Computed values

Q: What does RPBE//r²SCAN+rVV10 give for the reaction Zr(CH3CN)* + CH3CN(g) → Zr(CH3CN)2* at a top Zr atom (originally bonded to 6 F; already out on the surface, 6.4 Å from its lattice site) on fluorinated (-111)-oriented slab of monoclinic ZrO$_2$ with 18.0 × 10¹⁴ fluorine atoms per cm² (reconstructed surface, 1.33 nm² cell) (remark: not checked against measurements; a state may be metastable; includes a rearrangement of the surface; the surface has many rebuilt forms, and lower ones may exist; the surface is metastable, as it has a lower form)?
A: The ΔE of ligand uptake is -0.26 eV.